DFT-r2SCAN gives the (100) surface of Mg6NiO8 (space group Fm-3m) (no spin) a surface energy of 1.18 J/m².
DFT-r2SCAN predicts that the (001) surface of Zn3Si2O7 (space group P2_1) has a surface energy of 0.97 J/m².
DFT-r2SCAN predicts that the (11-23) surface of 15R-ZnS has a surface energy of 0.67 J/m².
DFT-r2SCAN predicts that the (10-1) surface of MnScN2 (space group C2/m) has a surface energy of 1.47 J/m².
r2SCAN+rVV10 predicts that the (010) surface of AuGeSiP3 (space group Cc) has a surface energy of 0.74 J/m².
DFT-r2SCAN gives the (110) surface of Ag2AuGe2Si3P6 (space group I-42m) a surface energy of 1.06 J/m².
DFT-r2SCAN predicts that the (110) surface of MgAs2 (space group I4122) (remark: perhaps lowered by a distortion) has a surface energy of 0.94 J/m².
DFT-r2SCAN predicts that the (100) surface of YTcRu (space group Cmcm) has a surface energy of 1.98 J/m².
r2SCAN+rVV10 predicts that the (100) surface of OF2 (space group Aea2) has a surface energy of 0.08 J/m².
DFT-r2SCAN predicts that the (110) surface of ordered Ge0.75Si0.25O2 (space group P-42_1m) has a surface energy of 1.17 J/m².
r2SCAN+U gives the (010) surface of Cu2Ta4O11 (space group Cc) a surface energy of 1.09 J/m².
DFT-r2SCAN predicts that the (221) surface of PbGe3O8 (space group Cmmm) has a surface energy of 0.90 J/m².